hexagonal gadolinia in No. 164, neutral O-site vacancy (6-fold site), O-rich case, periodic cell with 30 atoms | MACE-MPA-0 (machine-learned potential) | formation energy E_f: 5.33 eV
AlCu in No. 166 | PBE | density of states N(E) averaged over approximately EF ± 0.4 eV: 0.327 states/eV per atom